First-principles data

## Sc2RuZn2 [No. 139]
AM05 results
remark: doubtful: it includes the strain energy of another functional's geometry
ΔHf: -0.40 eV/atom

## AgMg2GaSe4 [No. 121]
DFT-PBEsol results
Debye temperature from elastic wave velocities: 217.7 K